Calculated properties

According to harmonic transition-state theory on rev-vdW-DF2, NHN* → N2* + H* on Pt(111) (remark: this method missed its lab check on barriers; the saddle is mainly another motion than the bond's breaking) has a log₁₀ of the forward rate constant kf (s⁻¹) at 200 °C of 6.1, a log₁₀ of the forward rate constant kf (s⁻¹) at 300 °C of 7.5, a log₁₀ of the forward rate constant kf (s⁻¹) at 400 °C of 8.4 and a log10 of the reverse rate constant in s⁻¹ at 300 °C, per site at unit coverages of -3.7.